CHGNet 0.3.0 (machine-learned potential) gives Ti₄CrN₄ (space group No. 87) (+3.6% (001) biaxial strain, out-of-plane dimension fixed) an E(ε) − E(0) of 26.64 meV atom⁻¹ and a mean in-plane stress σ∥ (positive = tensile) of 10.58 GPa.